{"formula": "VMoTaO6", "sg": "P-421m", "xc": "PBEsol+DMFT", "largest lasting moment of a d shell in the paramagnet [μB]": 0.686, "largest instantaneous moment of a d shell [μB]": 1.739, "mass enhancement of the quasiparticles": 1.644}
{"formula": "Ti3WRu2", "case": "(110) film, about 9 Å thick", "xc": "PBEsol+DMFT", "largest lasting moment of a d shell in the paramagnet [μB]": 0.149, "largest instantaneous moment of a d shell [μB]": 1.595, "mass enhancement of the quasiparticles": 1.107}